Simulation summary

At the r2SCAN+rVV10+SOC level, Ru substituting for Ir in MgIrZn2 (I4/mmm) (1 in 9) shows a DOS within ~0.4 eV of EF of 0.364 states/eV per atom.
At the r2SCAN+SOC level, As on the N site in Ti3InN (Cmmm, no. 65) (sublattice concentration 1/6) shows a DOS within ~0.4 eV of EF of 0.657 states/eV per atom.
At the r2SCAN+D3(BJ)-ATM level, a (001)-oriented surface of copper(II) tantalate (P-1, no. 2) (thickness t = 17.8 Å) (remark: not the ground state) shows a net magnetic moment μ of 0.1 μ_B/atom.
At the EV93 level, Cd substituting for In (site 3 of 5) in Au4In5Sn3 (Cm) (1 in 15) shows a DOS within ~0.4 eV of EF of 0.333 states/eV per atom.
At the vdW-DF-C09 level, N on the S site (site 2 of 4) in a sheet of TaMo3S4Se4 (sublattice concentration 1/12) shows a DOS within ~0.4 eV of EF of 0.297 states/eV per atom.
According to TM, BaIrO3 (C2/c) has a DOS within ~0.4 eV of EF of 0.610 states/eV per atom.
At the GGA-PBEsol level, Y on the Gd site in pyrochlore gadolinium titanate (sublattice concentration 1/8) shows a total spin magnetic moment of the cell of 49 μB and a maximum atom-resolved spin moment of 6.828 μB.
According to GGA-PBEsol, a neutral Fe-on-Pt antisite defect in FePtPd2Ni4 (Pmmm, no. 47) (32-atom supercell) has a mean outward relaxation of the nearest neighbours around the defect of -0.046 Å and a maximum host-atom displacement Δr_max of 0.059 Å.
At the WC level, the (110) surface of Mg2IrZn2 (C2/c) (8.5 Å film) shows a DOS within ~0.2 eV of EF of 0.387 states/eV per atom.
According to r2SCAN+SOC, a (11-20)-oriented surface of CaMgAu2 (R-3m, no. 166) (thickness t = 7.0 Å) has a DOS within ~0.2 eV of EF of 0.395 states/eV per atom.
At the GGA-PBEsol level, Fe2Co3PtNi2 (Cmmm, no. 65) shows a DOS within ~0.4 eV of EF of 0.924 states/eV per atom, a spin polarization near the Fermi level of -38.73 %, a G_Hill of 109.9 GPa, a Young's modulus (Voigt–Reuss–Hill average) of 285.1 GPa, a maximum atom-resolved spin moment of 2.743 μB and a polycrystalline Poisson's ratio ν (Hill average) of 0.297.
At the r²SCAN level, the (100) surface of In3AlSb4 (C2/m) (7.0 Å film) (remark: doubtful) shows an electron work function of 4.2 eV.